Computed values

r2SCAN + T-matrix and Boltzmann transport gives arsenic incorporated on the aluminum sublattice (As_Al) in sapphire (alumina) (uncharged defects at 1E20/cm3, mean over crystal directions) (remark: this method missed its lab check) a thermal conductivity (lattice part, 200 K) of 48.6 W/mK, a thermal conductivity (lattice part, 400 K) of 21.9 W/mK and a thermal conductivity (lattice part, 600 K) of 14.9 W/mK. RPBE//rev-vdW-DF2 predicts that the reaction Ta(HCl)(NH2)Cl3* → Ta(NH2)Cl3* + HCl* on N-terminated ε-TaN(10-11) (remark: freeing the products takes more than this barrier; no saddle, and the path may rise further; a reactant or product has no intact minimum; the top lies below the separated reactants or products) has a peak energy of the proposed reaction pathway with respect to the adsorbed reactant of -0.02 eV. transition-state theory on RPBE//r2SCAN+rVV10 predicts that the reaction O-HfCl3* + NH3 → O-HfCl2(NH2)* + HCl (co-reactant's ligand exchange; following O-H* + HfCl4 → O-HfCl3* + HCl; the grafted Hf is bonded to one O and one OH of the surface) on α-cristobalite SiO2(101) with 4.9 single silanols per nm² (1.63 nm² cell) (remark: r2SCAN+rVV10 missed its lab check on barriers; the products lie above the transition state; the saddle may be that of another motion) has a decadic logarithm of the rate per available site in 1/s, from the gas phase over the barrier, at 1 Torr and 300 °C of -2.9, a decadic logarithm of the rate per available site in 1/s, from the gas phase over the barrier, at 1 Torr and 400 °C of -1.8, a log10(k/s⁻¹) from the adsorbed state at 100 °C of -4.0, a log10(k/s⁻¹) from the adsorbed state at 200 °C of -0.1, a log10(k/s⁻¹) from the adsorbed state at 300 °C of 2.5 and a log10(k/s⁻¹) from the adsorbed state at 400 °C of 4.3. r2SCAN+rVV10//rev-vdW-DF2 gives adsorbed TiF4 + adsorbed H → adsorbed TiF3 + adsorbed HF on Al-terminated Al3Ti(110) (remark: this method puts whole depositions too far uphill; may include the slab's own magnetism) a ΔEr (each adsorbed species calculated separately) of 2.30 eV. DFT-r2SCAN gives a Zn atom (bonded to 4 O; 2.41 Å from the defect) at an O vacancy (charge 0; the missing O was bonded to 2 Ga and 1 Zn; nearest metals Ga at 1.6 Å, Ga at 1.6 Å, Zn at 2.4 Å, Zn at 3.2 Å and Zn at 3.6 Å) in a-InGaZnO (In:Ga:Zn = 1:1:2) (remark: such values missed their lab check; a learned potential made the glass) a C_Q(⁶⁷Zn) of 35.2 MHz and an asymmetry parameter of the nuclear quadrupole interaction of 0.13. ωB97M-V//ωB97X-D3(BJ) gives the gas-phase dissociation AsH2(OEt)⁺ → AsH(OEt) + H⁺ (remark: not checked against measurements) a dissociation energy at 0 K of 7.36 eV. r2SCAN+rVV10//rev-vdW-DF2 predicts that the reaction Ru(dmbd)* + O* → Ru* + CH3C(CH2)C(CH3)CH2O* on Ru(10-15) (dmbd: 2,3-dimethylbutadiene) (remark: this method puts whole depositions too far uphill) has a ΔEr (each adsorbed species calculated separately) of 1.25 eV. optB88-vdW//rev-vdW-DF2 gives the dissociation of SiH3N(C(CH3)(NCH3))(CH3)* into SiH2N(C(CH3)(NCH3))(CH3)* and H* on Co(0001) (remark: the same calculation in rev-vdW-DF2 missed its lab check; it probably has a faster way to split; only an estimate, as no saddle converged; a reactant or product has no intact minimum) a transition-state energy relative to the gas-phase reactant of -0.42 eV. harmonic transition-state theory on r2SCAN+rVV10//rev-vdW-DF2 predicts that the surface reaction CCHCHCO* + O* ⟶ CCCHCO* + OH* on the Mo(110) slab (remark: the same calculation in rev-vdW-DF2 missed its lab check on barriers) has a log10(kf/s⁻¹) at 200 °C, per site at unit coverages of -8.1, a log10(kf/s⁻¹) at 300 °C, per site at unit coverages of -4.3, a log10(kf/s⁻¹) at 400 °C, per site at unit coverages of -1.7 and a lg(k_rev/s⁻¹) at 300 °C, site-normalised, unit coverages of 5.2. r2SCAN+rVV10 gives the reaction Ga* + F* + HI(g) → GaI* + HF(g) at a top Ga atom (originally bonded to 3 F and 2 O) on fluorine-passivated β-Ga2O3(010) with 11.6 fluorine atoms per nm² (1.37 nm^2 surface supercell) (remark: not checked against measurements; the surface is metastable, as it has a lower form) a ΔE_rxn for the ligand-uptake step of -0.74 eV. r2SCAN+rVV10 predicts that diffusion of the Si self-interstitial in bulk CoSi2 (remark: the same calculation in r2SCAN missed its lab check; the defect's lowest form includes an antisite, and might come apart) has an activation energy for migration of 3.10 eV. r2SCAN with semicore states gives a Ga atom (bonded to 4 O at 1.81 to 1.89 Å) (the 3rd highest in coupling of 4 such) in amorphous InGaZnO4 of low density (4.75 g/cm³) (defect-free, quenched sample 8) (remark: such values missed their lab check; a learned potential made the glass; the sign means little, as η is near 1) a C_Q (e²qQ/h) of ⁷¹Ga of -10.1 MHz.